Simulation summary

With SevenNet-l3i5+D3(BJ) (machine-learned potential), we obtain for rhombohedral RbN3 (rubidium nitride) in R-3m an enthalpy of formation of -0.27 eV per atom. Experiment gives RbN3 (I4/mcm) a formation enthalpy of -0.29 kJ/mol.
With r2SCAN, we obtain for TiWHfC in P-6m2 an enthalpy of formation of -0.31 eV per atom.
Calculations on monoclinic GaAl2PN2 in Cm with PBEsol yield an enthalpy of formation of -0.79 eV per atom.
With PBEsol, we obtain for cubic GaB3P4 in P-43m an enthalpy of formation of -0.22 eV per atom.
With r2SCAN, we obtain for Ta2W3 in R-3m an enthalpy of formation of -0.12 eV per atom.
Calculations on PbSb2O6-type CaSb2O6 in P-31m with PBEsol yield an enthalpy of formation of -2.01 eV per atom.
Calculations on vacancy-ordered double perovskite Cs2SnCl6 with LDA (remark: doubtful: it includes the strain energy of another functional's geometry) yield an enthalpy of formation of -1.74 eV per atom.
With PBE, we obtain for TiNbTaAl5 in P4/mmm (remark: doubtful: it includes the strain energy of another functional's geometry) an enthalpy of formation of -0.34 eV per atom.